First-principles data

Task: estimate the r2SCAN+rVV10 result for a shorted capacitor of polar (Pca21) Hf0.5Zr0.5O2 (001) between O-ended IrO2(100) electrodes (10 cation planes thick, ordered alloy, rutile IrO2 strained to fit the film, abrupt single-domain model, polarization counted from cubic fluorite, planes counted from the interface that the polarization points away from) (remark: not checked against measurements; the film became distorted at an interface).
Answer: out-of-plane polar cation–anion displacement in cation layer 8 0.20 Å and out-of-plane polar cation–anion displacement in cation layer 9 0.19 Å